Calculated properties

Within HSE06 on r²SCAN+rVV10 geometries, antipolar orthorhombic (Pbca) ZrO2 with Y on 6.25% of the cation sites and compensating vacancies on 1.56% of the O sites (clamped to the polar phase's (111) plane at -1% biaxial strain, in its own lowest orientation, one quasi-random Zr30Y2O63 cell) (remark: not checked against measurements) is found to have a HOMO offset relative to the polar Pca2_1 film, with levels aligned at the anions of -0.10 eV and a conduction band edge relative to that of the polar Pca21 film, with levels aligned at the anions of -0.05 eV.
Within HSE06 on r²SCAN+rVV10 geometries, Pca2₁ HfO2 with 3.12% Mg on cation sites, compensated by vacancies on 1.56% of O sites (on a (001) polar-phase template at +3% epitaxial strain, in its own energetically favored orientation, one Hf31MgO63 quasirandom configuration) (remark: not checked against measurements) is found to have a HOMO offset relative to the polar Pca2_1 film, with levels aligned at the anions of -0.01 eV and a conduction band edge relative to that of the polar Pca21 film, with levels aligned at the anions of 0.05 eV.
monoclinic (P21/c) HfO2 with Ti on 6.25% of the cation sites (clamped to the polar phase's (111) plane at -3% biaxial strain, in its own lowest orientation, one quasi-random Hf30Ti2O64 cell) was studied in HSE06 on r²SCAN+rVV10 geometries (remark: not checked against measurements; the monoclinic phase is strongly distorted), where its HOMO offset relative to the polar Pca2_1 film, with levels aligned at the anions equals -0.14 eV and its conduction band edge relative to that of the polar Pca21 film, with levels aligned at the anions equals 0.11 eV.
Within HSE06 on r²SCAN+rVV10 geometries, Pca2₁ Hf0.5Zr0.5O2 with 6.25% Y on cation sites, compensated by vacancies on 1.56% of O sites (on a (001) polar-phase template at +3% epitaxial strain, in its own energetically favored orientation, one Hf15Zr15Y2O63 quasirandom configuration) (remark: not checked against measurements) is found to have a HOMO offset relative to the polar Pca2_1 film, with levels aligned at the anions of -0.02 eV and a conduction band edge relative to that of the polar Pca21 film, with levels aligned at the anions of 0.06 eV.